DFT results

NbC in Fm-3m, interstitial Os; DFT-r2SCAN; Bader charge of Os 0.11 e; magnetic moment of Os 0 μB; relaxation volume 25.6 Å³; shortest Os-C distance 1.97 Å; shortest Os-Nb distance 2.23 Å
cubic gold (Au) in #225, osmium diffusing by the vacancy mechanism, substituting for Au, as a complex with a vacant Au site; DFT-r2SCAN; Bader charge of Os (in the lowest state) 0.29 e; magnetic moment of Os (in the lowest state) 0.96 μB; relaxation volume (in the lowest state) -9.6 Å³; shortest Os-Au distance (in the lowest state) 2.85 Å
orthorhombic molybdenum mononitride (MoN) in #62, point defect Os_i; DFT-r2SCAN; Bader charge of Os 0.45 e; magnetic moment of Os 0 μB; relaxation volume 22.5 Å³; shortest Os-N distance 1.90 Å; shortest Os-Mo distance 2.47 Å
cubic iridium (Ir) in #225, osmium diffusing by the vacancy mechanism, substituting for Ir, as a complex with a vacant Ir site; DFT-r2SCAN; Bader charge of Os (at the transition state) 0.46 e; magnetic moment of Os (at the transition state) 1.18 μB; relaxation volume (at the transition state) -1.5 Å³; shortest Os-Ir distance (at the transition state) 2.47 Å